MnFe<sub>2</sub>PdB<sub>2</sub> (space group Cmm2), under biaxial strain of +3% in the (100) plane by DFT (PBEsol) → calculated band-gap energy 0.00 eV
Pb<sub>2</sub>CoMgO<sub>4</sub> (space group P4/mmm) by rVV10 → electronic density of states near the Fermi level (within about 0.2 eV) 0.405 states/eV per atom, spin polarisation near the Fermi level -21.32 %, largest single-site spin moment (m<sub>max</sub>) 0.616 Bohr magnetons
MgO<sub>2</sub> (space group R-3m) by DFT (PBE) → a-axis lattice constant 3.204 Å, cell parameter along the c axis 10.46 Å, density 3.015 g/cm³, mean nearest-neighbor separation 1.693 Å, minimum nearest-neighbour distance for Mg 2.103 Å [experiment: MgO2 (Pa-3): density = 3.3 g/cm³]
Ru2IrCuAl4 (space group Pmmm), +2.25% biaxial strain in the (100) plane by DFT (PBE) → a-axis lattice constant 2.995 Å, unit-cell edge length b 4.305 Å, cell parameter along the c axis 8.632 Å, density 8.442 g/cm³, mean nearest-neighbor separation 2.597 Å, minimum first-shell coordination distance d<sub>min</sub> of Cu 2.622 Å